Computed values

r2SCAN+rVV10 predicts that atomic O adsorbed on diamond(100)-(2×1), with one H on each dimer atom (coverage 0.99 per nm², reacted: OH (with H from the surface, on C)) has an adsorbate Bader charge (all original atoms) of -1.14 e, an adsorption-induced vacuum level shift of 0.07 eV and an unsigned net spin moment of the adsorbate by Hirshfeld population analysis of 0.00 Bohr magnetons.
r2SCAN+rVV10 gives trisilylamine adsorbed on bare Pt(111) (coverage 0.94 per nm², reacted: split into Si3NH3 (on Pt) and 6 × H (on Pt), 6 Si-H bonds opened) an adsorbate Bader charge (all original atoms) of 3.46 e and a ΔWF on adsorption of -0.99 eV.
r2SCAN+rVV10 predicts that trisilylamine adsorbed on bare Ta(110) (coverage 0.81 per nm², reacted: split into Si3NH3 (on Ta) and 6 × H (on Ta), 6 Si-H bonds opened) has an adsorbate Bader charge (all original atoms) of -5.19 e and a ΔWF on adsorption of -0.46 eV.
r2SCAN+rVV10 predicts that HF adsorbed on bare RuO2(110) (coverage 0.85 per nm², reacted: split into F (on Ru) and H (on O), 1 F-H bond opened) (remark: the slab's magnetism is unchecked; the slab's magnetism is probably much exaggerated) has an adsorbate Bader charge (all original atoms) of -0.01 e, a ΔWF on adsorption of 0.25 eV and an unsigned net spin moment of the adsorbate by Hirshfeld population analysis of 0.10 Bohr magnetons.
r2SCAN+rVV10 predicts that adsorbed I2 on bare Cu(111) (coverage 1.14 per nm², reacted: split into 2 × I (on Cu), 1 I-I bond opened) has an adsorbate Bader charge (all original atoms) of -0.61 e and a ΔWF on adsorption of -0.20 eV.
r2SCAN+rVV10 gives adsorbed GeCl4 on bare Rh(111) (coverage 1.01 per nm², reacted: split into Ge (on Rh) and 4 × Cl (on Rh), 4 Ge-Cl bonds opened) an adsorbate Bader charge (all original atoms) of -1.19 e and a ΔWF on adsorption of -0.20 eV.
r2SCAN+rVV10 predicts that PCl3 adsorbed on bare TiN(100) (coverage 0.86 per nm², reacted: split into PCl2 (on Ti) and Cl (on Ti), 1 P-Cl bond opened) has an adsorbate Bader charge (all original atoms) of -1.32 e and a ΔWF on adsorption of 1.48 eV.
r2SCAN+rVV10 predicts that F2 adsorbed on Ru(0001), with a quarter layer of O in hcp hollows (2×2) (coverage 0.99 per nm², reacted: split into 2 × F (on Ru), 1 F-F bond opened) has an adsorbate Bader charge (all original atoms) of -1.22 e and a ΔWF on adsorption of 0.75 eV.
r2SCAN+rVV10 predicts that adsorbed SiH2Cl2 on bare Co(0001) (coverage 1.19 per nm², reacted: split into SiCl2 (on Co) and 2 × H (on Co), 2 Si-H bonds opened) has an adsorbate Bader charge (all original atoms) of -0.54 e, a ΔWF on adsorption of 0.04 eV and an unsigned net spin moment of the adsorbate by Hirshfeld population analysis of 0.19 Bohr magnetons.